{"compound": "BiInSTe₂", "system": "sheet", "method": "GGA-PBE", "remark": "doubtful", "electron affinity [eV]": 4.9}
{"compound": "Hf₂SnS₆ (hafnium tin sulfide)", "system": "sheet", "method": "r²SCAN", "electron affinity [eV]": 5.4}
{"compound": "NbReS₄ (niobium rhenium sulfide)", "system": "sheet", "method": "HSE06@PBE", "electron affinity [eV]": 4.3}
{"compound": "Sn₂S₃Se", "system": "sheet, +3% biaxial strain in its plane", "method": "rSCAN", "remark": "doubtful", "electron affinity [eV]": 5.3}
{"compound": "GeS", "system": "sheet, +2.4% biaxial strain in its plane", "method": "r²SCAN", "electron affinity [eV]": 3.2}
{"compound": "InS (indium sulfide)", "system": "sheet, -1.6% uniaxial strain in its plane, at right angles to a shortest lattice vector", "method": "GGA-PBE", "electron affinity [eV]": 4.6}
{"compound": "HgSnS₂ (mercury tin sulfide)", "system": "sheet", "method": "LDA", "remark": "doubtful", "electron affinity [eV]": 4.7}
{"compound": "Sb₂S₃", "system": "sheet", "method": "HSE06@PBE", "electron affinity [eV]": 5.0}
{"compound": "GaN", "system": "sheet", "method": "HSE06@PBE", "electron affinity [eV]": 2.8}
{"compound": "WSe₂ (tungsten selenide)", "system": "sheet", "method": "GGA-PBE", "electron affinity [eV]": 3.5}
{"compound": "SnSe (tin selenide)", "system": "sheet", "method": "GGA-PBE", "electron affinity [eV]": 3.4}
{"compound": "YOCl", "system": "sheet", "method": "GGA-PBE", "electron affinity [eV]": 2.5}